## monoclinic gallium sesquioxide, +3% (010) biaxial strain
mBJ results
calculated minimum vertical band gap: 4.230 eV
experiment: unstrained Ga2O3 (β, C2/m): smallest direct gap 4.9 eV (ARPES)

## Cd4Zn2SSe5 [P3m1, no. 156]
PBEsol results
calculated minimum vertical band gap: 0.612 eV

## BeHg2Te3 [Cmc21]
HSE06 results
calculated minimum vertical band gap: 1.186 eV

## Hf2PtS6 [P-3m1], +2% uniaxial strain along [11-20]
TASK results
calculated minimum vertical band gap: 1.940 eV